DFT results

BiSnAu<sub>2</sub> (P-6m2), P-6m2 order with 100% unlike pairs; PET-OMat-S (machine-learned potential); energy relative to the P3m1 ordering: 9.146 meV/atom